Simulation summary

ordered Hg₀.₅Cd₀.₅Te in P-4m2, No. 115, F-for-Te substitution (F(Te)), in the growth that favours it most / r2SCAN+rVV10 with HSE06 band edges (remark: further charges may be stable) / formation energy with the Fermi level at midgap: 1.03 eV
ordered Cd₀.₅Zn₀.₅Se in R3m, No. 160, Se antisite on the Zn site (Se(Zn)), in the growth that favours it most / r2SCAN+rVV10 with HSE06 band edges / formation energy with the Fermi level at midgap: 1.49 eV
ordered ZnTe₀.₇₅Se₀.₂₅ in P-43m, No. 215, Te antisite on the Zn site (Te(Zn)), in the growth that favours it most / r2SCAN+rVV10 with HSE06 band edges / formation energy with the Fermi level at midgap: 1.95 eV
Cu₂CdSiTeSe₃ in Cm, No. 8, Li-for-Cd substitution (Li(Cd)), in the growth that favours it most / r2SCAN with HSE06 band edges / formation energy with the Fermi level at midgap: 0.04 eV
walstromite (BaCa₂Si₃O₉), H at an interstitial site (Hᵢ), in the growth that favours it most / r2SCAN with HSE06 band edges / formation energy with the Fermi level at midgap: 1.46 eV
strontium tungsten nitride (Sr₃WN₄) in Pmn2₁, No. 31, Li-for-Sr substitution (Li(Sr)), site 2a at 0 0.14 0, in the growth that favours it most / r2SCAN with HSE06 band edges (remark: further charges may be stable) / formation energy with the Fermi level at midgap: 1.31 eV
pyrite-type MgSe2 in Pa-3, O on Se's site, in the growth that favours it most / r2SCAN with HSE06 band edges / formation energy with the Fermi level at midgap: 2.24 eV
3R-AgScO₂, Zr-for-Sc substitution (Zr(Sc)), in equilibrium with the phases into which the crystal would decompose / r2SCAN with HSE06 band edges (remark: further charges may be stable) / formation energy with the Fermi level at midgap: 1.01 eV